First-principles data

titanium trialuminide (I4/mmm), Ir-for-Ti substitution (Ir_Ti), chemical potentials bounded by the elemental phases or spontaneous vacancy formation, competing compounds not considered by optB86b-vdW on r2SCAN geometries (remark: not checked against measurements) -> heat of solution of bulk iridium at the Ti-rich limit 0.17 eV, heat of solution of bulk iridium at the Al-rich limit -1.45 eV
gaseous OsBr4, name: osmium tetrabromide by PBE0-D3(BJ)//ωB97X-D3(BJ) (remark: not checked against measurements; a ground state's spin is unsure) -> IE_v 8.61 eV, ionization energy (adiabatic) 8.58 eV, vertical electron affinity 2.50 eV, adiabatic electron affinity 3.51 eV
rutile TiO2 with 1 Y_Ti and 1 H_i per 8-f.u. cell, lowest-energy arrangement identified, zero stress, space group P1, ideal rutile cell setting with a ≤ b by PBEsol on r2SCAN+rVV10 geometries (remark: not checked against measurements) -> a-axis Born effective charge averaged over the Ti atoms 5.60 e, average Born effective charge of Ti along the b axis 5.73 e, average c-axis Born charge of titanium 6.69 e, a-axis Born effective charge averaged over the Y atoms 4.22 e, average Born effective charge of Y along the b axis 4.35 e, average c-axis Born charge of yttrium 4.97 e
gas-phase dissociative electron attachment e⁻ + HfF(NMe2)2 → Hf(NMe2)2⁻ + F by r2SCAN-D4//ωB97X-D3(BJ) (remark: not checked against measurements) -> thermodynamic threshold energy at 0 K 6.88 eV